Formula	Symmetry	Case	Theory	Remark	²⁷Al CQ [MHz]	Atomic spin population (Voronoi partitioning) [electrons]
wurtzite aluminum nitride	-	Ge at the N position (Ge(N)), charge +1, spin 1, about Cs symmetry, nucleus: Al with 4 N at 1.86 to 2.28 Å and 1 Ge at 2.42 Å, 2.42 Å from the atom with the most spin	DD-PBE0 on HSE06 geometries	-	15.7	0.108
α-Al2O3	R-3c	Ge on Al's site next to a vacancy of Al, charge +1, spin 3/2, about C3 symmetry, nucleus: Al with 6 O at 1.85 to 1.97 Å, 4.0 Å from the atom with the most spin, mean of 3 alike	DD-PBE0 on HSE06 geometries	a state with opposed spins is lower; the ground state is unsure	3.03	0.005
InGaZnO4	P2/m	Al on Ga's site next to interstitial F, Ga and Zn ordered in rows, charge +2, spin 3/2, about C1 symmetry, nucleus: Al with 5 O at 1.82 to 1.96 Å and 1 F at 1.84 Å, part of the defect, 1.96 Å from the atom with the most spin	PBEsol on HSE06 geometries	-	5.76	-0.005
α-quartz SiO2	P3221	Al on Si's site next to F on O's site, charge +1, spin 1/2, about C1 symmetry, nucleus: Al with 3 O at 1.65 to 1.72 Å and 1 F at 1.81 Å, part of the defect, 1.72 Å from the atom with the most spin	r²SCAN on HSE06 geometries	HSE06, which gave the structure, may spread the hole too far	-17.8	-0.011
HfZrO₄ (HZO)	Pc, No. 7	Al at the Hf position (Al(Hf)), polar orthorhombic phase, Hf and Zr in alternate (001) planes, charge 0, spin 1/2, about C1 symmetry, nucleus: Al with 6 O at 1.90 to 2.00 Å, part of the defect, 1.97 Å from the atom with the most spin	PBEsol on HSE06 geometries	a lower, rearranged state exists	3.15	-0.007